* In dangling bond (backed by two As and two O) with Si in place of the In near the interface of Al2O3 on In-terminated InAs(001), 1.0 Å into the InAs from interface 1, the upper cation-terminated (001) face of InAs against Al2O3: HISS (remark: one site in one model; one charge is only metastable; the same calculation in HSE06 missed its lab check) +2/+1 trap level above the InAs valence band edge 1.23 eV